Computed values

| compound | space group | functional | real part ε_1 of the complex permittivity for 633 nm light | imaginary part of the relative permittivity at 633 nm |
|---|---|---|---|---|
| Cu3Ag intermetallic | C2/c | r2SCAN | -11 | 6.3 |